First-principles data

crystal	symmetry	theory	remark	ΔH_f [eV per atom]
Al3As2Sb	No. 119	GGA-PBEsol	-	-0.30
CGe6Si	No. 156	r²SCAN	-	0.31
BaO6Pb2Ru	No. 148	r²SCAN	-	-1.50
AsSc2Sn	No. 166	HSE	doubtful: it includes the strain energy of another functional's geometry	-1.09
GaRuY	No. 187	GGA-PBEsol	-	-0.45
Br4CuSr	No. 140	HSE	-	-1.39
AuPSSe	No. 1	r2SCAN+D4	doubtful: it includes the strain energy of another functional's geometry	-0.13
GeHf2O8Si	No. 12	GGA-PBEsol	-	-2.77
CdCuS3Sc	No. 8	SevenNet-l3i5 (machine-learned potential)	-	-0.94
Cd6SSe4Te	No. 8	vdW-DF2	doubtful: it includes the strain energy of another functional's geometry	-0.55
In2O5Sr2	No. 12	MS-PBEl	doubtful: it includes the strain energy of another functional's geometry	-2.00
VRuGe	P-6m2	PET-MAD-S 1.6 (machine-learned potential)	-	-0.23